Simulation summary

* Cs6O2Te (space group #162): HSE calculated smallest valence-to-conduction band separation at the same k-point 2.58 eV
* KLuO2 (space group #166): HSE calculated smallest valence-to-conduction band separation at the same k-point 5.45 eV